r2SCAN+rVV10 gives anatase TiO2 with 2 Mg for Ti and 4 Sb for Ti in 12 formula units (lowest arrangement found, stress-free, space group P-1) (remark: not checked against measurements) a mean bond length of Mg of 2.049 Å, a shortest bond of Mg of 1.988 Å, an effective coordination number of Mg of 5.9, a largest displacement of Mg from its ideal site of 0.05 Å, a mean bond length of Ti of 1.947 Å and a shortest bond of Ti of 1.824 Å.